Simulation summary

compound & case & theory & remark & energy relative to the wurtzite phase [meV per formula unit] \\
\hline
B3-type GaN with cation-site occupancies of 33.3% Mg and 16.7% Ta & no applied stress, one SQS realization with cell contents Ga$_{24}$Mg$_{16}$Ta$_{8}$N$_{48}$ & r²SCAN+rVV10 & not checked against measurements & 62.5 \\
zinc blende GaN doped with 4.17% In on the cation sites & no applied stress, one SQS realization with cell contents Ga$_{46}$In$_{2}$N$_{48}$ & PBEsol & not checked against measurements & 11.7 \\
Zn$_{0.67}$Mg$_{0.33}$O:Y with compensating cation vacancies, layered hexagonal with the layers fixed flat, cation-site fractions 4.17% Y and 2.08% vacant & no applied stress, one SQS realization with cell contents Zn$_{29}$Mg$_{16}$Y$_{2}$O$_{48}$ & PBEsol & not checked against measurements & 30.5 \\
h-BN-like Al$_{0.75}$Sc$_{0.25}$N with 4.17% B substitution on the cation sublattice, layers constrained to be planar & no applied stress, one SQS realization with cell contents Al$_{34}$Sc$_{12}$B$_{2}$N$_{48}$ & PBEsol & not checked against measurements & 96.2 \\
Be-doped AlN in the planar-constrained layered hexagonal phase (6.25% cation substitution, compensating vacancies at 2.08% of N sites) & no applied stress, one SQS realization with cell contents Al$_{45}$Be$_{3}$N$_{47}$ & r2SCAN & not checked against measurements & 192.8 \\
layered hexagonal polymorph of Al$_{0.75}$Sc$_{0.25}$N (kept unbuckled) containing 2.08% magnesium in its cation sublattice and 2.08% oxygen in its anion sublattice & no applied stress, one SQS realization with cell contents Al$_{35}$Sc$_{12}$MgN$_{47}$O & LDA & not checked against measurements & 66.6 \\
layered hexagonal GaN co-doped with 25 cat% Mg and 25 cat% Si, held flat & no applied stress, one SQS realization with cell contents Ga$_{24}$Mg$_{12}$Si$_{12}$N$_{48}$ & r2SCAN & not checked against measurements & 414.8 \\
layered hexagonal (held flat) Zn0.67Mg0.33O with Be on 16.7% of the cation sites & stress-free, one quasi-random Zn24Mg16Be8O48 cell & LDA & not checked against measurements & 105.9 \\
NaCl-type AlN with 33.3% Mg and 16.7% V substitution on the cation sublattice & no applied stress, one SQS realization with cell contents Al$_{24}$Mg$_{16}$V$_{8}$N$_{48}$ & r²SCAN+rVV10 & this method missed its lab check & 46.1 \\
NaCl-type GaN with 33.3% Mg and 16.7% Nb substitution on the cation sublattice & no applied stress, one SQS realization with cell contents Ga$_{24}$Mg$_{16}$Nb$_{8}$N$_{48}$ & HSE06 on r²SCAN+rVV10 geometries & the same calculation in r2SCAN+rVV10 missed its lab check & 276.4 \\
indium-doped GaN, rocksalt phase, doping level 16.7% of cation sites & no applied stress, one SQS realization with cell contents Ga$_{40}$In$_{8}$N$_{48}$ & r²SCAN+rVV10 & this method missed its lab check & 821.4 \\
zinc blende Al$_{0.83}$Sc$_{0.17}$N doped with 4.17% Y on the cation sites & no applied stress, one SQS realization with cell contents Al$_{38}$Sc$_{8}$Y$_{2}$N$_{48}$ & LDA & not checked against measurements & 80.1 \\
layered hexagonal (held flat) AlN with Ca on 25% of the cation sites and Hf on 25% of the cation sites & stress-free, one quasi-random Al24Ca12Hf12N48 cell & r²SCAN+rVV10 & not checked against measurements & 101.6 \\
h-BN-like ZnO with 25% Ca substitution on the cation sublattice, layers constrained to be planar & no applied stress, one SQS realization with cell contents Zn$_{36}$Ca$_{12}$O$_{48}$ & HSE06 on r²SCAN+rVV10 geometries & not checked against measurements & 90.8 \\
Be-doped Al$_{0.67}$Sc$_{0.33}$N in the planar-constrained layered hexagonal phase (12.5% cation substitution, compensating vacancies at 4.17% of N sites) & no applied stress, one SQS realization with cell contents Al$_{26}$Sc$_{16}$Be$_{6}$N$_{46}$ & LDA & not checked against measurements & 68.1 \\
Al$_{0.67}$Sc$_{0.33}$N in the NaCl (B1) structure with 18.8% germanium on the metal sites and compensating metal vacancies on 6.25% of them & no applied stress, one SQS realization with cell contents Al$_{20}$Sc$_{16}$Ge$_{9}$N$_{48}$ & LDA & the same calculation in r2SCAN+rVV10 missed its lab check & 48.9 \\
zinc blende ZnO doped with 4.17% Mg on the cation sites & no applied stress, one SQS realization with cell contents Zn$_{46}$Mg$_{2}$O$_{48}$ & r2SCAN & not checked against measurements & 19.0 \\
AlN:Si with compensating cation vacancies, layered hexagonal with the layers fixed flat, cation-site fractions 6.25% Si and 2.08% vacant & no applied stress, one SQS realization with cell contents Al$_{44}$Si$_{3}$N$_{48}$ & HSE06 on r²SCAN+rVV10 geometries & not checked against measurements & 215.1 \\
B3-type GaN with cation-site occupancies of 4.17% Zn and 2.08% Nb & no applied stress, one SQS realization with cell contents Ga$_{45}$Zn$_{2}$NbN$_{48}$ & PBEsol & not checked against measurements & 20.4 \\
h-BN-like ZnO with 8.33% Ca substitution on the cation sublattice, layers constrained to be planar & no applied stress, one SQS realization with cell contents Zn$_{44}$Ca$_{4}$O$_{48}$ & HSE06 on r²SCAN+rVV10 geometries & not checked against measurements & 115.6 \\
NaCl-type AlN with 12.5% Zn and 12.5% Si substitution on the cation sublattice & no applied stress, one SQS realization with cell contents Al$_{36}$Zn$_{6}$Si$_{6}$N$_{48}$ & r²SCAN+rVV10 & this method missed its lab check & 428.9 \\
GaN:Ge with compensating cation vacancies, layered hexagonal with the layers fixed flat, cation-site fractions 6.25% Ge and 2.08% vacant & no applied stress, one SQS realization with cell contents Ga$_{44}$Ge$_{3}$N$_{48}$ & HSE06 on r²SCAN+rVV10 geometries & not checked against measurements & 452.3 \\
layered hexagonal (held flat) Al0.67Sc0.33N with P on 8.33% of the anion sites & no applied stress, one SQS realization with cell contents Al$_{32}$Sc$_{16}$P$_{4}$N$_{44}$ & r²SCAN+rVV10 & not checked against measurements & 191.5 \\
layered hexagonal GaN co-doped with 4.17 cat% Ca and 4.17 cat% Si, held flat & no applied stress, one SQS realization with cell contents Ga$_{44}$Ca$_{2}$Si$_{2}$N$_{48}$ & PBEsol & not checked against measurements & 443.9 \\
zinc blende Al0.67Sc0.33N with Mg on 6.25% of the cation sites and compensating vacancies on 2.08% of the N sites & stress-free, one quasi-random Al29Sc16Mg3N47 cell & PBEsol & not checked against measurements & 126.8 \\
zinc blende AlN with Mg on 8.33% of the cation sites and O on 8.33% of the anion sites & stress-free, one quasi-random Al44Mg4N44O4 cell & PBEsol & not checked against measurements & 40.2 \\
layered hexagonal (held flat) GaN with Mg on 8.33% of the cation sites and Hf on 8.33% of the cation sites & stress-free, one quasi-random Ga40Mg4Hf4N48 cell & r²SCAN+rVV10 & not checked against measurements & 340.3 \\
zinc blende AlN with Sc on 37.5% of the cation sites & stress-free, one quasi-random Al30Sc18N48 cell & r2SCAN & not checked against measurements & 106.2 \\
zinc blende Al0.83Sc0.17N with Y on 2.08% of the cation sites & stress-free, one quasi-random Al39Sc8YN48 cell & r²SCAN+rVV10 & not checked against measurements & 76.4 \\
B3-type AlN with cation-site occupancies of 4.17% Zn and 4.17% Si & no applied stress, one SQS realization with cell contents Al$_{44}$Zn$_{2}$Si$_{2}$N$_{48}$ & PBEsol & not checked against measurements & 45.9 \\
NaCl-type AlN with 4.17% Ca and 4.17% Zr substitution on the cation sublattice & no applied stress, one SQS realization with cell contents Al$_{44}$Ca$_{2}$Zr$_{2}$N$_{48}$ & HSE06 on r²SCAN+rVV10 geometries & the same calculation in r2SCAN+rVV10 missed its lab check & 292.7 \\
scandium-doped bulk AlN in the graphite-like hexagonal phase (sheets held planar, 16.7% total doping on a cation basis, alternating doped and undoped sheets) & σ = 0, Al$_{40}$Sc$_{8}$N$_{48}$ supercell & LDA & not checked against measurements & 107.4 \\